## Ni₄Y₂SbAs₃ [P-4m2]
DFT-r2SCAN results
principal component of the electric field gradient at the yttrium site: 1.84 ×10²¹ V/m²
asymmetry parameter η of the Y EFG tensor: 0.42
principal component of the electric field gradient at the antimony site: -18.7 ×10²¹ V/m²
asymmetry parameter η of the Sb EFG tensor: 0.00
modulus of the antimony nuclear quadrupole coupling e²Qq/h: 245 MHz
max. NQR freq. (Sb): 73.5 MHz